Q: What does PBEsol on HSE06 geometries give for H at an interstitial site neighboring H at an interstitial site (H_i–H_i) in rock-salt MgO (charge +1, spin 1/2, about D2h symmetry, nucleus: Mg with 6 O at 2.03 to 2.14 Å, 2.03 Å from the atom with the most spin, mean of 4 alike) (remark: this charge is never the stable one; the isotropic part lacks core polarization)?
A: The isotropic part of the ²⁵Mg hyperfine tensor is -2.96 MHz and the magnesium-25 anisotropic HFCC b defined by A∥ = a_iso + 2b is -0.34 MHz.